Calculated properties

B6 Ca2 O11 (0 0 1) surface in P2_1/c, terminated by BO (out of BO2), with B, O (out of BO2), O, BO, BO, CaO2, 2 O, BO, Ca, BO, BO, Ca, BO, 2 O, CaO2, BO, BO, O and BO2 beneath, from the bulk band edges by DFT-r2SCAN → E_vac − E_CBM 1.48 eV
Li1 Se2 Tb1 in R-3m, Mg dopant on a Tb site (MgTb), in the growth environment that most promotes this defect by r²SCAN with HSE06 band edges → formation energy (EF = Eg/2) 0.06 eV
La5V3O7Se6 in Pmmn, (010) surface, ending in LaVOSe2 over O and, on the other side, ending in O over LaOSe by DFT-r2SCAN → mean surface energy γ 0.85 J m⁻², isotropic part of the mean tensile surface stress 2.1 N/m
Ca2 S4 Zr1 (1 1 1) surface in Pbam, terminated by 2 S, with Ca beneath, from the bulk band edges by DFT-HSE06 → valence band maximum below the vacuum level 5.84 eV